{"compound": "non-crystalline In–Ga–Zn oxide with [In]:[Ga]:[Zn] = 2:1:2", "system": "Zn atom (with a share of the trapped electrons; neighbours O at 2.01 and 2.02 Å; nearest metal In at 2.87 Å; 1.52 Å from the defect) at an O vacancy (charge 0; the missing O was bonded to 2 In, 1 Ga and 1 Zn; nearest metals Zn at 1.5 Å, In at 1.9 Å, Ga at 2.5 Å, In at 2.6 Å and Zn at 3.1 Å)", "method": "HSE06 on r²SCAN geometries", "remark": "such values missed their lab check; a learned potential made the glass", "⁶⁷Zn NMR quadrupolar coupling parameter C_Q [MHz]": 37.0, "EFG asymmetry parameter η": 0.29}
{"compound": "amorphous In-Zn oxide (In:Zn = 1:3)", "system": "Zn atom (bonded to 4 O; 3.72 Å from the defect) at an O vacancy (charge 0; the missing O was bonded to 2 In and 2 Zn; nearest metals Zn at 1.6 Å, Zn at 1.8 Å, In at 1.9 Å, In at 2.8 Å and Zn at 2.9 Å)", "method": "HSE06 on r²SCAN geometries", "remark": "such values missed their lab check; a learned potential made the glass", "⁶⁷Zn NMR quadrupolar coupling parameter C_Q [MHz]": -19.5}
{"compound": "non-crystalline In–Ga–Zn oxide with [In]:[Ga]:[Zn] = 1:3:6", "system": "Zn atom (bonded to 3 O; to 4 O without the defect; 2.34 Å from the defect) at an O vacancy (charge 0; the missing O was bonded to 1 Ga and 3 Zn; nearest metals Zn at 1.5 Å, Ga at 1.5 Å, Zn at 2.0 Å, Zn at 2.3 Å and Zn at 3.4 Å)", "method": "HSE06 on r²SCAN geometries", "remark": "such values missed their lab check; a learned potential made the glass", "⁶⁷Zn NMR quadrupolar coupling parameter C_Q [MHz]": 54.4}
{"compound": "non-crystalline In–Ga–Zn oxide with [In]:[Ga]:[Zn] = 5:1:3", "system": "Zn atom (neighbours O at 1.88, 1.90 and 1.90 Å; nearest metal Zn at 2.90 Å; 2.54 Å from the defect) at an O vacancy (charge +2; the missing O was bonded to 2 In and 2 Zn; nearest metals In at 2.4 Å, Zn at 2.5 Å, Zn at 2.5 Å, In at 2.7 Å and Zn at 3.0 Å)", "method": "LAK on r²SCAN geometries", "remark": "such values missed their lab check; a learned potential made the glass", "⁶⁷Zn NMR quadrupolar coupling parameter C_Q [MHz]": 57.2, "EFG asymmetry parameter η": 0.05}
{"compound": "amorphous Ga-Zn-O with Ga:Zn = 1:5", "system": "Zn atom (bonded to 4 O; 3.67 Å from the defect) at an O vacancy holding one H (charge +1; as H on metal; the missing O was bonded to 4 Zn; nearest metals Zn at 1.7 Å, Zn at 2.1 Å, Zn at 2.8 Å, Zn at 3.2 Å and Zn at 3.6 Å)", "method": "LAK on r²SCAN geometries", "remark": "such values missed their lab check; a learned potential made the glass; includes a lasting rearrangement of the glass", "⁶⁷Zn NMR quadrupolar coupling parameter C_Q [MHz]": -12.7}
{"compound": "amorphous In-Zn oxide (In:Zn = 1:5)", "system": "Zn atom (with a share of the trapped electrons; neighbours O at 2.04, 2.05 and 2.08 Å; nearest metal Zn at 2.70 Å; 1.51 Å from the defect) at an O vacancy (charge 0; the missing O was bonded to 4 Zn; nearest metals Zn at 1.5 Å, Zn at 1.8 Å, Zn at 2.0 Å, Zn at 2.4 Å and Zn at 3.2 Å)", "method": "DFT (r2SCAN)", "remark": "such values missed their lab check; a learned potential made the glass; the sign means little, as η is near 1", "⁶⁷Zn NMR quadrupolar coupling parameter C_Q [MHz]": -11.2, "EFG asymmetry parameter η": 0.85}
{"compound": "amorphous InGaZnO4 generated with a cooling rate of 270 K/ps", "system": "Zn atom (bonded to 4 O at 1.91 to 2.11 Å), melt-quench model no. 5, without defects", "method": "r²SCAN with semicore states", "remark": "such values missed their lab check; a learned potential made the glass", "⁶⁷Zn NMR quadrupolar coupling parameter C_Q [MHz]": 24.3}
{"compound": "non-crystalline In–Ga–Zn oxide with [In]:[Ga]:[Zn] = 4:2:3", "system": "Zn atom (bonded to 4 O at 1.92 to 2.06 Å), melt-quench model no. 3, without defects", "method": "r²SCAN with semicore states", "remark": "such values missed their lab check; a learned potential made the glass", "⁶⁷Zn NMR quadrupolar coupling parameter C_Q [MHz]": 19.8}
{"compound": "non-crystalline In–Ga–Zn oxide with [In]:[Ga]:[Zn] = 2:1:1", "system": "Zn atom (bonded to 4 O at 1.89 to 2.16 Å), melt-quench model no. 2, without defects", "method": "r²SCAN with semicore states", "remark": "such values missed their lab check; a learned potential made the glass", "⁶⁷Zn NMR quadrupolar coupling parameter C_Q [MHz]": 32.4}
{"compound": "amorphous In-Zn-O with In:Zn = 1:1", "system": "Zn atom (bonded to 3 O and 1 H; to 5 O without the defect; 1.76 Å from the defect) at an O vacancy holding one H (charge +1; as H on metal; the missing O was bonded to 1 In and 3 Zn; nearest metals Zn at 1.9 Å, Zn at 2.0 Å, Zn at 2.1 Å, Zn at 2.7 Å and In at 3.0 Å)", "method": "LAK on r²SCAN geometries", "remark": "such values missed their lab check; a learned potential made the glass; includes a lasting rearrangement of the glass", "⁶⁷Zn NMR quadrupolar coupling parameter C_Q [MHz]": 16.7}
{"compound": "non-crystalline In–Ga–Zn oxide with [In]:[Ga]:[Zn] = 1:1:4", "system": "Zn atom (bonded to 4 O; 1.97 Å from the defect) at an O vacancy (charge 0; the missing O was bonded to 1 In, 1 Ga and 1 Zn; nearest metals In at 1.9 Å, Zn at 2.0 Å, Ga at 2.0 Å, Zn at 3.2 Å and Zn at 3.3 Å)", "method": "LAK on r²SCAN geometries", "remark": "such values missed their lab check; a learned potential made the glass; it may ionize in a larger cell", "⁶⁷Zn NMR quadrupolar coupling parameter C_Q [MHz]": 17.3}
{"compound": "amorphous Ga-Zn-O with Ga:Zn = 1:2", "system": "Zn atom (bonded to 4 O at 1.98 to 2.01 Å), melt-quench model no. 2, without defects", "method": "DFT (r2SCAN)", "remark": "such values missed their lab check; a learned potential made the glass", "⁶⁷Zn NMR quadrupolar coupling parameter C_Q [MHz]": -15.3, "EFG asymmetry parameter η": 0.41}